Simulation summary

Ca3Sc7Pt9 [#160], helium in an interstitial position by r2SCAN → single-atom helium binding energy in the host -0.86 eV, volume change on inserting one He atom 4.2 Å3, change in total magnetic moment of the cell on adding one He atom 0.00 μB
Ni2PdGa3 [#65], helium in an interstitial position by r2SCAN (remark: in a cell of 18 atoms) → single-atom helium binding energy in the host -0.89 eV, volume change on inserting one He atom 2.0 Å3
Sc4V6C9 [#10], helium in an interstitial position by r2SCAN → single-atom helium binding energy in the host -2.10 eV, volume change on inserting one He atom 3.6 Å3, change in total magnetic moment of the cell on adding one He atom 0.00 μB
Zr3N4 [#12], helium in an interstitial position by r2SCAN → single-atom helium binding energy in the host -0.64 eV, volume change on inserting one He atom 1.9 Å3, change in total magnetic moment of the cell on adding one He atom 0.00 μB
NiRhP6 [#12], helium in an interstitial position by r2SCAN → single-atom helium binding energy in the host -0.14 eV, volume change on inserting one He atom 0.8 Å3, change in total magnetic moment of the cell on adding one He atom 0.07 μB
YbIr3Ge2 [Imma], interstitial He by r2SCAN → single-atom helium binding energy in the host -1.42 eV, volume change on inserting one He atom 3.6 Å3, change in total magnetic moment of the cell on adding one He atom 0.13 μB
NaTi6O12 [C2/m], interstitial He by r2SCAN → single-atom helium binding energy in the host -0.20 eV, volume change on inserting one He atom 0.7 Å3, change in total magnetic moment of the cell on adding one He atom 0.00 μB
anatase-type ZrO2, helium in an interstitial position by r2SCAN (remark: in a cell of 12 atoms) → single-atom helium binding energy in the host -0.76 eV, volume change on inserting one He atom 1.3 Å3
CsPd2Pt4Si4 [#139], helium in an interstitial position by r2SCAN (remark: in a cell of 22 atoms) → single-atom helium binding energy in the host -0.84 eV, volume change on inserting one He atom 23.4 Å3
LaRh2P [#63], helium in an interstitial position by r2SCAN → single-atom helium binding energy in the host -1.91 eV, volume change on inserting one He atom 5.0 Å3, change in total magnetic moment of the cell on adding one He atom 0.00 μB
La3Nb2N6 [I4/mmm], interstitial He by r2SCAN → single-atom helium binding energy in the host -0.90 eV, volume change on inserting one He atom 3.4 Å3, change in total magnetic moment of the cell on adding one He atom 0.00 μB
Sc3Ru2ZnN [#227], helium in an interstitial position by r2SCAN → single-atom helium binding energy in the host -1.38 eV, volume change on inserting one He atom 2.7 Å3, change in total magnetic moment of the cell on adding one He atom 1.03 μB
NaThPd6 [P4/mmm], interstitial He by r2SCAN → single-atom helium binding energy in the host -2.09 eV, volume change on inserting one He atom 9.1 Å3, change in total magnetic moment of the cell on adding one He atom 0.00 μB
Hf4OsIrPd2Sn2AsTe [#160], helium in an interstitial position by r2SCAN → single-atom helium binding energy in the host -0.94 eV, volume change on inserting one He atom 2.2 Å3, change in total magnetic moment of the cell on adding one He atom 0.00 μB
Ni7Al6Si2 [#166], helium in an interstitial position by r2SCAN → single-atom helium binding energy in the host -1.95 eV, volume change on inserting one He atom 4.2 Å3, change in total magnetic moment of the cell on adding one He atom 0.00 μB
HfTa2ZnC2 [#194], helium in an interstitial position by r2SCAN → single-atom helium binding energy in the host -1.77 eV, volume change on inserting one He atom 6.5 Å3, change in total magnetic moment of the cell on adding one He atom 0.00 μB
Nb7In2C6 [#166], helium in an interstitial position by r2SCAN → single-atom helium binding energy in the host -2.22 eV, volume change on inserting one He atom 5.1 Å3, change in total magnetic moment of the cell on adding one He atom 0.00 μB
AlAsO4 [#20], helium in an interstitial position by r2SCAN → single-atom helium binding energy in the host -0.23 eV, volume change on inserting one He atom 16.8 Å3, change in total magnetic moment of the cell on adding one He atom 0.00 μB
Y4Zr5W2C8 [C2/m], interstitial He by r2SCAN → single-atom helium binding energy in the host -1.50 eV, volume change on inserting one He atom 4.2 Å3, change in total magnetic moment of the cell on adding one He atom 0.00 μB